DFT results

| formula | space group | theory | ⟨V_Bader⟩(Ti) [Å^3] | ⟨V_Bader⟩(Cu) [Å^3] | ⟨V_Bader⟩(Sn) [Å^3] |
|---|---|---|---|---|---|
| orthorhombic Ti12CuSn3 | Pmmm | r²SCAN | 14.3 | 22.1 | 28.3 |